According to HISS, an O vacancy with added F near the interface of amorphous HfO2 on amorphous In3GaZn2O8 (5.1 Å into the amorphous HfO2 from interface 1) (remark: one site in one model; the defect moves or rebonds away from this site; a lower structure may be missing; not checked against measurements) has an energy gain on capture of a free F atom (positive if bound), Fermi level at the a-In3GaZn2O8 valence band maximum of 2.84 eV, an E_b(F) at E_F = midgap of a-In3GaZn2O8 (vs. free F atom, E_b > 0 means bound) of 4.43 eV and an energy required to remove the F atom to a free atom, with the Fermi level at the CBM of amorphous In3GaZn2O8 of 6.02 eV.
According to r2SCAN, C on O's site with added F near the interface of amorphous Al2O3 on amorphous InGaZnO4 (2.8 Å into the amorphous InGaZnO4 from interface 1) (remark: one site in one model; includes a wider rearrangement of the stack; an unsure charge correction; not checked against measurements) has a binding energy with respect to atomic F (positive = exothermic binding), q = +4 → +4 of 4.13 eV, an energy gain on capture of a free F atom (positive if bound), Fermi level at the a-InGaZnO4 valence band maximum of 4.13 eV, an E_b(F) at E_F = midgap of a-InGaZnO4 (vs. free F atom, E_b > 0 means bound) of 4.37 eV and an energy required to remove the F atom to a free atom, with the Fermi level at the CBM of amorphous InGaZnO4 of 5.13 eV.
At the r2SCAN level, (N_O + F) near the a-SiO2/a-InGaZnO4 interface (model 2) (6.4 Å into the a-InGaZnO4 from interface 1) (remark: one site in one model; includes a wider rearrangement of the stack; an unsure charge correction; not checked against measurements) shows a binding energy with respect to atomic F (positive = exothermic binding), q = +3 → +3 of 3.80 eV.
At the HSE06 level, a Si dangling bond (backed by two Si and one O) with added F near the interface of HfO2/SiO2 on Si(001) (model 2) (0.6 Å into the silicon from its lower (001) interface with SiO2 (interface 4)) (remark: one site in one model; the site was built around H, so may be tight; a lower structure may be missing; not checked against measurements) shows a binding energy with respect to atomic F (positive = exothermic binding), q = 0 → 0 of 6.19 eV, a binding energy relative to an isolated F atom with the Fermi level at the Si valence band maximum (positive = bound) of 5.99 eV, a binding energy relative to an isolated F atom with the Fermi level at Si midgap (positive = bound) of 6.19 eV and a binding energy relative to an isolated F atom with the Fermi level at the Si conduction band minimum (positive = bound) of 6.19 eV.